Computed values

Compound  System  Method  Remark  Result
two-atom system of uncharged Nb and Ta in free space  lowest electronic state found, relative to the separated-atom limit  scalar-relativistic CCSD(T)  not checked against measurements; lacks spin-orbit coupling, which matters here  potential energy of interaction with the atoms 1.1 Å apart 126.8 eV; potential energy of interaction with the atoms 1.2 Å apart 75.78 eV; potential energy of interaction with the atoms 1.3 Å apart 44.21 eV; potential energy of interaction with the atoms 1.4 Å apart 24.50 eV; potential energy of interaction with the atoms 1.5 Å apart 12.32 eV; potential energy of interaction with the atoms 1.6 Å apart 5.036 eV
two-atom system of uncharged Be and V in free space  lowest electronic state found, relative to the separated-atom limit  scalar-relativistic r2SCAN  not checked against measurements; r2SCAN's free V atom has a configuration that isn't the lowest in CCSD(T)  potential energy of interaction with the atoms 0.6 Å apart 144.5 eV; potential energy of interaction with the atoms 0.7 Å apart 86.41 eV; potential energy of interaction with the atoms 0.8 Å apart 51.05 eV; potential energy of interaction with the atoms 0.9 Å apart 30.33 eV; potential energy of interaction with the atoms 1 Å apart 18.55 eV; potential energy of interaction with the atoms 1.1 Å apart 11.96 eV
two-atom system of uncharged Cd and Au in free space  lowest electronic state found, relative to the separated-atom limit  scalar-relativistic PBE0  not checked against measurements  potential energy of interaction with the atoms 0.9 Å apart 483.6 eV; potential energy of interaction with the atoms 1 Å apart 308.4 eV; potential energy of interaction with the atoms 1.1 Å apart 200.0 eV; potential energy of interaction with the atoms 1.2 Å apart 130.9 eV; potential energy of interaction with the atoms 1.3 Å apart 86.28 eV; potential energy of interaction with the atoms 1.4 Å apart 56.71 eV
two-atom system of uncharged Cl and K in free space  lowest electronic state found, relative to the separated-atom limit  scalar-relativistic MP2  not checked against measurements  potential energy of interaction with the atoms 0.15 Å apart 11263.2 eV; potential energy of interaction with the atoms 0.2 Å apart 6467.9 eV; potential energy of interaction with the atoms 0.25 Å apart 4125.1 eV; potential energy of interaction with the atoms 0.3 Å apart 2844.4 eV; potential energy of interaction with the atoms 0.35 Å apart 1961.5 eV; potential energy of interaction with the atoms 0.4 Å apart 1390.8 eV
two-atom system of uncharged Tc and In in free space  lowest electronic state found, relative to the separated-atom limit  scalar-relativistic LDA  not checked against measurements  potential energy of interaction with the atoms 0.8 Å apart 581.6 eV; potential energy of interaction with the atoms 0.9 Å apart 354.4 eV; potential energy of interaction with the atoms 1 Å apart 225.0 eV; potential energy of interaction with the atoms 1.1 Å apart 146.3 eV; potential energy of interaction with the atoms 1.2 Å apart 95.76 eV; potential energy of interaction with the atoms 1.3 Å apart 62.63 eV
an isolated pair of neutral Sn atoms  lowest electronic state found, relative to the separate atoms  scalar-relativistic LDA  not checked against measurements  potential energy of interaction with the atoms 0.35 Å apart 9257.1 eV; potential energy of interaction with the atoms 0.4 Å apart 6439.3 eV; potential energy of interaction with the atoms 0.45 Å apart 4679.5 eV; potential energy of interaction with the atoms 0.5 Å apart 3479.3 eV; potential energy of interaction with the atoms 0.6 Å apart 1973.5 eV; potential energy of interaction with the atoms 0.7 Å apart 1143.4 eV
isolated neutral Xe–Xe diatomic system  lowest electronic state found, relative to the separated-atom limit  scalar-relativistic CCSD(T)  the same calculation in r2SCAN missed its lab check on noble gases' repulsion below 80 eV  potential energy of interaction with the atoms 1.4 Å apart 94.19 eV; potential energy of interaction with the atoms 1.5 Å apart 69.77 eV; potential energy of interaction with the atoms 1.6 Å apart 52.18 eV; potential energy of interaction with the atoms 1.8 Å apart 30.62 eV; potential energy of interaction with the atoms 2 Å apart 18.01 eV; potential energy of interaction with the atoms 2.2 Å apart 10.50 eV
two-atom system of uncharged Mn and I in free space  lowest electronic state found, relative to the separated-atom limit  scalar-relativistic PBE0  not checked against measurements  potential energy of interaction with the atoms 0.3 Å apart 8310.8 eV; potential energy of interaction with the atoms 0.35 Å apart 5620.1 eV; potential energy of interaction with the atoms 0.4 Å apart 3946.8 eV; potential energy of interaction with the atoms 0.45 Å apart 2851.1 eV; potential energy of interaction with the atoms 0.5 Å apart 2062.7 eV; potential energy of interaction with the atoms 0.6 Å apart 1110.6 eV
an isolated pair of neutral Ru and Rh atoms  lowest electronic state found, relative to the separate atoms  scalar-relativistic MP2  not checked against measurements; less sure, as one determinant describes the pair poorly; far from CCSD(T), as second order isn't enough  potential energy of interaction with the atoms 1.8 Å apart -3.370 eV
two-atom system of uncharged Cd and In in free space  lowest electronic state found, relative to the separated-atom limit  scalar-relativistic r2SCAN  not checked against measurements  potential energy of interaction with the atoms 0.8 Å apart 659.0 eV; potential energy of interaction with the atoms 0.9 Å apart 415.6 eV; potential energy of interaction with the atoms 1 Å apart 270.1 eV; potential energy of interaction with the atoms 1.1 Å apart 178.2 eV; potential energy of interaction with the atoms 1.2 Å apart 116.5 eV; potential energy of interaction with the atoms 1.3 Å apart 75.47 eV
two-atom system of uncharged B and Cl in free space  lowest electronic state found, relative to the separated-atom limit  scalar-relativistic r2SCAN  not checked against measurements  potential energy of interaction with the atoms 0.07 Å apart 10969.0 eV; potential energy of interaction with the atoms 0.1 Å apart 6509.0 eV; potential energy of interaction with the atoms 0.125 Å apart 4584.8 eV; potential energy of interaction with the atoms 0.15 Å apart 3402.1 eV; potential energy of interaction with the atoms 0.2 Å apart 2075.2 eV; potential energy of interaction with the atoms 0.25 Å apart 1360.4 eV
two-atom system of uncharged Tc and Ir in free space  lowest electronic state found, relative to the separated-atom limit  scalar-relativistic MP2  not checked against measurements  potential energy of interaction with the atoms 0.35 Å apart 11005.4 eV; potential energy of interaction with the atoms 0.4 Å apart 7548.3 eV
two-atom system of uncharged Y and Re in free space  lowest electronic state found, relative to the separated-atom limit  scalar-relativistic PBE0  not checked against measurements; lacks spin-orbit coupling, which matters here  potential energy of interaction with the atoms 1.1 Å apart 135.8 eV; potential energy of interaction with the atoms 1.2 Å apart 83.18 eV; potential energy of interaction with the atoms 1.3 Å apart 50.43 eV; potential energy of interaction with the atoms 1.4 Å apart 29.85 eV; potential energy of interaction with the atoms 1.5 Å apart 16.99 eV; potential energy of interaction with the atoms 1.6 Å apart 9.166 eV
two-atom system of uncharged Rb and Ba in free space  lowest electronic state found, relative to the separated-atom limit  scalar-relativistic ωB97M-V  not checked against measurements  potential energy of interaction with the atoms 3.75 Å apart 0.169 eV; potential energy of interaction with the atoms 4 Å apart -0.008 eV
two-atom system of uncharged Zr and Ag in free space  lowest electronic state found, relative to the separated-atom limit  scalar-relativistic PBE0  not checked against measurements  potential energy of interaction with the atoms 0.3 Å apart 11068.1 eV; potential energy of interaction with the atoms 0.35 Å apart 7585.8 eV; potential energy of interaction with the atoms 0.4 Å apart 5293.8 eV; potential energy of interaction with the atoms 0.45 Å apart 3734.4 eV; potential energy of interaction with the atoms 0.5 Å apart 2721.8 eV; potential energy of interaction with the atoms 0.6 Å apart 1556.1 eV
two-atom system of uncharged Mg and Mn in free space  lowest electronic state found, relative to the separated-atom limit  scalar-relativistic CCSD(T)  not checked against measurements; less sure, as one determinant describes the pair poorly  potential energy of interaction with the atoms 0.8 Å apart 149.2 eV; potential energy of interaction with the atoms 1.2 Å apart 27.42 eV; potential energy of interaction with the atoms 1.3 Å apart 19.28 eV; potential energy of interaction with the atoms 1.4 Å apart 13.78 eV; potential energy of interaction with the atoms 1.5 Å apart 10.23 eV; potential energy of interaction with the atoms 1.6 Å apart 7.876 eV
an isolated pair of neutral S and Cd atoms  lowest electronic state found, relative to the separate atoms  scalar-relativistic ωB97M-V  not checked against measurements  potential energy of interaction with the atoms 0.25 Å apart 8194.8 eV; potential energy of interaction with the atoms 0.3 Å apart 5461.2 eV; potential energy of interaction with the atoms 0.35 Å apart 3779.1 eV; potential energy of interaction with the atoms 0.4 Å apart 2645.4 eV; potential energy of interaction with the atoms 0.45 Å apart 1902.4 eV; potential energy of interaction with the atoms 0.5 Å apart 1405.6 eV
two-atom system of uncharged Ga and Tc in free space  lowest electronic state found, relative to the separated-atom limit  scalar-relativistic ωB97M-V  not checked against measurements  potential energy of interaction with the atoms 2.2 Å apart -1.217 eV
two-atom system of uncharged Mn and Ga in free space  lowest electronic state found, relative to the separated-atom limit  scalar-relativistic Hartree-Fock  not checked against measurements  potential energy of interaction with the atoms 0.25 Å apart 8263.6 eV; potential energy of interaction with the atoms 0.3 Å apart 5361.4 eV; potential energy of interaction with the atoms 0.35 Å apart 3680.0 eV; potential energy of interaction with the atoms 0.4 Å apart 2555.2 eV; potential energy of interaction with the atoms 0.45 Å apart 1756.4 eV; potential energy of interaction with the atoms 0.5 Å apart 1237.6 eV
two-atom system of uncharged Al and Hf in free space  lowest electronic state found, relative to the separated-atom limit  scalar-relativistic MP2  not checked against measurements; lacks spin-orbit coupling, which matters here  potential energy of interaction with the atoms 1.5 Å apart 13.88 eV; potential energy of interaction with the atoms 1.6 Å apart 9.226 eV; potential energy of interaction with the atoms 1.8 Å apart 3.895 eV; potential energy of interaction with the atoms 2.2 Å apart -0.447 eV; potential energy of interaction with the atoms 2.4 Å apart -1.204 eV
two-atom system of uncharged Ti and Fe in free space  lowest electronic state found, relative to the separated-atom limit  scalar-relativistic ωB97M-V  not checked against measurements  potential energy of interaction with the atoms 0.2 Å apart 10648.3 eV; potential energy of interaction with the atoms 0.25 Å apart 6530.8 eV; potential energy of interaction with the atoms 0.3 Å apart 4178.3 eV; potential energy of interaction with the atoms 0.35 Å apart 2802.1 eV; potential energy of interaction with the atoms 0.4 Å apart 1968.3 eV; potential energy of interaction with the atoms 0.45 Å apart 1435.8 eV
two-atom system of uncharged Co and Sb in free space  lowest electronic state found, relative to the separated-atom limit  scalar-relativistic ωB97M-V  not checked against measurements  potential energy of interaction with the atoms 0.3 Å apart 8601.6 eV; potential energy of interaction with the atoms 0.35 Å apart 5802.7 eV; potential energy of interaction with the atoms 0.4 Å apart 4051.0 eV; potential energy of interaction with the atoms 0.45 Å apart 2923.0 eV; potential energy of interaction with the atoms 0.5 Å apart 2100.2 eV; potential energy of interaction with the atoms 0.6 Å apart 1116.9 eV
an isolated pair of neutral Kr and I atoms  lowest electronic state found, relative to the separate atoms  scalar-relativistic LDA  not checked against measurements  potential energy of interaction with the atoms 0.3 Å apart 11108.0 eV; potential energy of interaction with the atoms 0.35 Å apart 7594.1 eV; potential energy of interaction with the atoms 0.4 Å apart 5260.0 eV; potential energy of interaction with the atoms 0.45 Å apart 3726.8 eV; potential energy of interaction with the atoms 0.5 Å apart 2736.0 eV; potential energy of interaction with the atoms 0.6 Å apart 1586.1 eV
two-atom system of uncharged Ag and Lu in free space  lowest electronic state found, relative to the separated-atom limit  scalar-relativistic Hartree-Fock  not checked against measurements  potential energy of interaction with the atoms 0.9 Å apart 383.6 eV; potential energy of interaction with the atoms 1 Å apart 234.5 eV; potential energy of interaction with the atoms 1.1 Å apart 147.5 eV; potential energy of interaction with the atoms 1.2 Å apart 94.69 eV; potential energy of interaction with the atoms 1.3 Å apart 61.63 eV; potential energy of interaction with the atoms 1.4 Å apart 40.53 eV